The Ni_Co defect (next to 10 Co and 2 Hf) in HfCo8 in I4/mmm (sublattice concentration 1/24) was studied in r²SCAN, where its substitutional energy equals -0.05 eV.